First-principles data

NH3 adsorbate layer on Si-terminated PtSi(011), indexed with b < a < c, 1.58 nm² cell / harmonic free energies on RPBE//rev-vdW-DF2 (remark: not checked against measurements; rough, and ignores reactions) / equilibrium coverage (200 °C, under 10 Pa of NH3) 0.0 per nm² / equilibrium coverage (300 °C, under 10 Pa of NH3) 0.0 per nm² / equilibrium coverage (400 °C, under 10 Pa of NH3) 0.0 per nm²
an adlayer of PF3 on Al-terminated NiAl(100), 1.0 nm² cell / harmonic free energies on optB88-vdW//rev-vdW-DF2 (remark: not checked against measurements; rough, and ignores reactions; a lower bound, as no denser layer was counted) / equilibrium coverage (200 °C, under 10 Pa of PF3) 3.0 per nm² / equilibrium coverage (300 °C, under 10 Pa of PF3) 3.0 per nm² / equilibrium coverage (400 °C, under 10 Pa of PF3) 3.0 per nm²
an adlayer of NO on Pt(111), 1.29 nm² cell / harmonic free energies on RPBE//rev-vdW-DF2 (remark: rough, and ignores reactions) / equilibrium coverage (200 °C, under 10 Pa of NO) 2.3 per nm² / equilibrium coverage (300 °C, under 10 Pa of NO) 0.0 per nm² / equilibrium coverage (400 °C, under 10 Pa of NO) 0.0 per nm²
PF3 overlayer on CoSi2(110) with both Co and Si exposed, 1.21 nm² cell / harmonic free energies on r²SCAN+rVV10//rev-vdW-DF2 (remark: not checked against measurements; rough, and ignores reactions) / equilibrium coverage (200 °C, under 10 Pa of PF3) 4.9 per nm² / equilibrium coverage (300 °C, under 10 Pa of PF3) 3.3 per nm² / equilibrium coverage (400 °C, under 10 Pa of PF3) 3.3 per nm²